{"formula": "C dangling bond (backed by three C, a C on a Si site of the top layer) with Sb in place of the C near the interface of SiO2 on the polar faces of 4H-SiC (model 4)", "case": "1.1 Å deep in 4H-SiC, interface 1, Si-face (0001) 4H-SiC/SiO2", "xc": "HSE06", "remark": "one site in one model", "net spin polarization N↑ − N↓ in charge state 0 [μB]": 0.00, "d(Sb–C), shortest bond of the Sb atom, q = 0 [Å]": 2.170, "IAO atomic charge of Sb for the defect in charge state 0 [e]": 0.87}
{"formula": "an N vacancy with added 2 F near the interface of Al2O3 on GaN(0001)", "case": "0.9 Å into the GaN from interface 2, the N face, (000-1), of GaN against Al2O3", "xc": "HSE06", "remark": "one site in one model; its depth differs with its charge", "net spin polarization N↑ − N↓ in charge state +1 [μB]": 0.00}